{"formula": "iridium tin telluride (IrSnTe)", "sg": "P21/c", "xc": "HSE", "volume [Å³/atom]": 22.3}
{"formula": "strontium mercury indium germanide (SrHgIn2Ge)", "sg": "I4mm", "xc": "mBEEF", "volume [Å³/atom]": 26.5}